Calculated properties

At the r2SCAN+rVV10 level, PbAs2Te4 in C2/m shows a formation energy of -0.10 eV/atom.
According to HSEsol, triclinic CsSn₃SiB₇N₇F₁₁ in P1 has a formation energy of -2.09 eV/atom.
At the r²SCAN level, Ca3YO4 in C2/m shows a formation energy of -3.15 eV/atom.
According to r2SCAN+rVV10, orthorhombic MgSe (magnesium selenide) in Cmcm has a formation energy of -1.41 eV/atom. In experiments on MgSe (phase not stated), the formation enthalpy is -65.2 kcal/mol (298 K).
According to r²SCAN, tetragonal BaNd₂PdO₅ in P4/mbm has a formation energy of -2.86 eV/atom.
According to r2SCAN+rVV10, monoclinic NaNO in C2/m has a formation energy of -0.85 eV/atom.
According to r²SCAN, BiTeF in R-3m has a formation energy of -1.20 eV/atom.
At the r2SCAN+rVV10 level, rhombohedral LiZr₂Rh₂CuSn₂ in R3m shows a formation energy of -0.71 eV/atom.
At the r²SCAN level, Li2HgGeTe4 in I-42m shows a formation energy of -0.52 eV/atom.
At the r²SCAN level, monoclinic Ag₂MgF₈ in P2₁/c shows a formation energy of -1.89 eV/atom.
According to r²SCAN, monoclinic Cd₂Ge₂AsP₃ in Pc has a formation energy of -0.16 eV/atom.
According to r²SCAN, tetragonal SnTa₂O₆ in P4 has a formation energy of -2.70 eV/atom.
According to r²SCAN, monoclinic AgCuSiTe₃ in Cc has a formation energy of -0.10 eV/atom.
According to HSEsol, Tl2Hg4AlCl9 in P1 has a formation energy of -0.98 eV/atom.
At the r2SCAN+rVV10 level, trigonal Na₂YO₂ in P3̄m1 shows a formation energy of -2.43 eV/atom.
At the r²SCAN level, tetragonal V₇Fe₁₇Ga₄Al₄ in I4/mmm shows a formation energy of -0.18 eV/atom.